Calculated properties

a dangling bond of Ge3≡Ge• type near the Ge(001)/SiO2 interface (0.7 Å into the Ge from interface 1) was studied in HSE06 (remark: one site in one model), where its net spin moment (charge state 0) equals 1 μB, its length of the Ge atom's shortest bond, to Ge (charge state 0) equals 2.457 Å, its intrinsic atomic orbital (IAO) charge of the Ge atom (charge state 0) equals 0.05 e and its largest Hirshfeld spin of one atom, on Ge (charge state 0) equals 0.51 μB.